bare NiSi(010), in the setting Pnma, whose b is the shortest axis, surface Ni atom (bonded to H and 4 Si; 0.1 Å above the adsorbate-free surface's top heavy atom) beside reacted SiH2I2 (split into SiH2 (on Ni and Si), I (on Ni) and I (on Si)), coverage 0.89 per nm² by PBEsol ΔSCF on r2SCAN+rVV10 geometries (remark: its lab check passed, but had no case like this; the thin slab distorts; the surface is metastable, as it has a lower form; its calibration, in a metal, may not carry over; other products may be lower) => E_B(Ni 2p3/2) (E_F = 0, calibrated to one experimental line) 852.95 eV